DFT results

[r²SCAN] amorphous In-Ga oxide (In:Ga = 1:5), Ga atom (with a share of the trapped electrons; neighbours O at 1.84, 1.86 and 1.87 Å; nearest metal In at 2.58 Å; 1.82 Å from the defect) at an O vacancy holding one H (charge -1; as H on metal; the missing O was bonded to 1 In and 2 Ga; nearest metals Ga at 1.8 Å, In at 2.1 Å, Ga at 2.1 Å, Ga at 3.4 Å and Ga at 3.6 Å) (remark: a learned potential made the glass; metals trap two of the electrons, and in HSE06 such forms are almost never as stable as charge +1): excess s-electron population in the atomic sphere over that of the same atom in the absence of the defect = 0.05
[r²SCAN] non-crystalline In–Ga–Zn oxide with [In]:[Ga]:[Zn] = 2:1:1, Ga atom (with a share of the trapped electrons; neighbours O at 1.87, 1.95 and 1.96 Å; nearest metal In at 2.66 Å; 1.62 Å from the defect) at an O vacancy with one H 2.3 Å away (charge -1; as H on metal; the missing O was bonded to 1 In, 1 Ga and 1 Zn; the metals nearest to the vacant site are Ga at 1.6 Å, In at 1.8 Å, Zn at 2.6 Å, Zn at 2.9 Å and Ga at 3.4 Å) (remark: a learned potential made the glass; metals trap two of the electrons, and in HSE06 such forms are almost never as stable as charge +1): excess s-electron population in the atomic sphere over that of the same atom in the absence of the defect = 0.11
[r²SCAN] non-crystalline In–Ga–Zn oxide with [In]:[Ga]:[Zn] = 1:1:4, Zn atom (with a share of the trapped electrons; neighbours O at 2.03, 2.14, 2.21 and 2.49 Å; nearest metal Zn at 2.58 Å; 1.62 Å from the defect) at an O vacancy (charge 0; the missing O was bonded to 3 Zn; nearest metals Zn at 1.6 Å, Zn at 1.7 Å, Zn at 2.1 Å, Zn at 3.0 Å and Zn at 3.0 Å) (remark: a learned potential made the glass): excess s-electron population in the atomic sphere over that of the same atom in the absence of the defect = 0.05
[r²SCAN] a-InZnO (In:Zn = 1:3), Zn atom (with a share of the trapped electrons; neighbours O at 1.98, 1.98 and 2.00 Å; nearest metal In at 2.82 Å; 3.89 Å from the defect) at interstitial H (charge -1; as a hydroxyl; nearest metals Zn at 2.4 Å, Zn at 2.7 Å, Zn at 2.7 Å, In at 2.8 Å and In at 2.9 Å) (remark: a learned potential made the glass; it may ionize in a larger cell; metals trap two of the electrons, and in HSE06 such forms are almost never as stable as charge +1; includes a lasting rearrangement of the glass): excess s-electron population in the atomic sphere over that of the same atom in the absence of the defect = 0.05
[r²SCAN] a-InGaO (In:Ga = 3:1), In atom (with a share of the trapped electrons; neighbours O at 2.18, 2.24, 2.29 and 2.33 Å; nearest metal In at 3.00 Å; 2.67 Å from the defect) at an O vacancy holding one H (charge -1; as H on metal; the missing O was bonded to 3 In and 1 Ga; nearest metals In at 2.1 Å, In at 2.2 Å, Ga at 2.5 Å, In at 2.7 Å and In at 3.6 Å) (remark: a learned potential made the glass; it may ionize in a larger cell; metals trap two of the electrons, and in HSE06 such forms are almost never as stable as charge +1): excess s-electron population in the atomic sphere over that of the same atom in the absence of the defect = 0.24
[r²SCAN] a-InGaO (In:Ga = 2:1), Ga atom (with a share of the trapped electrons; neighbours O at 1.88, 1.92 and 1.96 Å; nearest metal In at 2.77 Å; 1.6 Å from the defect) at an O vacancy (charge 0; the missing O was bonded to 2 In and 1 Ga; nearest metals Ga at 1.6 Å, In at 2.0 Å, In at 2.6 Å, In at 3.1 Å and In at 3.4 Å) (remark: a learned potential made the glass): excess s-electron population in the atomic sphere over that of the same atom in the absence of the defect = 0.11
[r²SCAN] amorphous In-Zn oxide (In:Zn = 2:1), In atom (with a share of the trapped electrons; neighbours O at 2.10, 2.15 and 2.17 Å; nearest metal In at 2.78 Å; 1.88 Å from the defect) at an O vacancy holding one H (charge -1; as H on metal; the missing O was bonded to 3 In; nearest metals In at 1.7 Å, In at 1.9 Å, In at 2.2 Å, In at 3.3 Å and In at 3.7 Å) (remark: a learned potential made the glass; it may ionize in a larger cell; metals trap two of the electrons, and in HSE06 such forms are almost never as stable as charge +1): excess s-electron population in the atomic sphere over that of the same atom in the absence of the defect = 0.13
[r²SCAN] a-InGaO (In:Ga = 1:1), Ga atom (with a share of the trapped electrons; neighbours O at 1.89 and 2.03 Å; H at 1.70 Å; nearest metal In at 2.64 Å; 1.53 Å from the defect) at an O vacancy holding one H (charge -1; as H on metal; the missing O was bonded to 3 In and 1 Ga; nearest metals Ga at 1.5 Å, In at 2.4 Å, In at 2.4 Å, In at 2.5 Å and Ga at 3.6 Å) (remark: a learned potential made the glass; it may ionize in a larger cell; metals trap two of the electrons, and in HSE06 such forms are almost never as stable as charge +1): excess s-electron population in the atomic sphere over that of the same atom in the absence of the defect = 0.15
[r²SCAN] a-GaZnO (Ga:Zn = 1:2), Ga atom (with a share of the trapped electrons; neighbours O at 1.88, 2.06, 2.07 and 2.12 Å; nearest metal Zn at 2.47 Å; 1.58 Å from the defect) at an O vacancy (charge 0; the missing O was bonded to 1 Ga and 2 Zn; nearest metals Zn at 1.3 Å, Ga at 1.6 Å, Zn at 2.2 Å, Zn at 3.4 Å and Ga at 3.4 Å) (remark: a learned potential made the glass): excess s-electron population in the atomic sphere over that of the same atom in the absence of the defect = 0.09
[r²SCAN] amorphous In2O3, In atom (with a share of the trapped electrons; neighbours O at 2.13, 2.23, 2.27 and 2.31 Å; nearest metal In at 2.85 Å; 1.89 Å from the defect) at an O vacancy holding one H (charge -1; as H on metal; the missing O was bonded to 3 In; nearest metals In at 1.7 Å, In at 1.9 Å, In at 2.2 Å, In at 3.3 Å and In at 3.7 Å) (remark: a learned potential made the glass; the structure isn't a minimum in HSE06; it may ionize in a larger cell; metals trap two of the electrons, and in HSE06 such forms are almost never as stable as charge +1): excess s-electron population in the atomic sphere over that of the same atom in the absence of the defect = 0.12
[r²SCAN] amorphous In-Ga-Zn oxide (In:Ga:Zn = 1:1:2), In atom (with a share of the trapped electrons; neighbours O at 2.22, 2.26 and 2.29 Å; H at 2.09 Å; nearest metal Zn at 2.74 Å; 2.09 Å from the defect) at an O vacancy holding one H (charge -1; as H on metal; the missing O was bonded to 1 In, 1 Ga and 1 Zn; nearest metals Ga at 1.7 Å, In at 2.2 Å, Zn at 2.4 Å, Zn at 3.1 Å and Zn at 3.2 Å) (remark: a learned potential made the glass; it may ionize in a larger cell; metals trap two of the electrons, and in HSE06 such forms are almost never as stable as charge +1): excess s-electron population in the atomic sphere over that of the same atom in the absence of the defect = 0.21
[r²SCAN] a-GaZnO (Ga:Zn = 2:1), Zn atom (with a share of the trapped electrons; neighbours O at 1.99, 2.00 and 2.06 Å; nearest metal Ga at 2.56 Å; 4.32 Å from the defect) at interstitial H (charge -1; as a hydroxyl; nearest metals Ga at 2.4 Å, Ga at 2.4 Å, Ga at 2.7 Å, Zn at 2.8 Å and Ga at 3.1 Å) (remark: a learned potential made the glass; metals trap two of the electrons; includes a lasting rearrangement of the glass): excess s-electron population in the atomic sphere over that of the same atom in the absence of the defect = 0.06
[r²SCAN] a-GaZnO (Ga:Zn = 1:1), Zn atom (with a share of the trapped electrons; neighbours O at 1.91 and 1.99 Å; nearest metal Ga at 2.35 Å; 4.66 Å from the defect) at interstitial H (charge -1; as a hydroxyl; nearest metals Ga at 2.5 Å, Zn at 2.6 Å, Zn at 2.7 Å, Ga at 2.7 Å and Ga at 3.6 Å) (remark: a learned potential made the glass; metals trap two of the electrons; includes a lasting rearrangement of the glass): excess s-electron population in the atomic sphere over that of the same atom in the absence of the defect = 0.14
[r²SCAN] amorphous In-Ga-Zn oxide (In:Ga:Zn = 10:1:1), In atom (with a share of the trapped electrons; neighbours O at 2.08, 2.17 and 2.19 Å; nearest metal In at 2.93 Å; 2.66 Å from the defect) at interstitial H (charge -1; as a hydroxyl; nearest metals In at 2.6 Å, In at 2.6 Å, In at 2.7 Å, In at 2.8 Å and In at 3.1 Å) (remark: a learned potential made the glass; it may ionize in a larger cell; metals trap two of the electrons, and in HSE06 such forms are almost never as stable as charge +1): excess s-electron population in the atomic sphere over that of the same atom in the absence of the defect = 0.17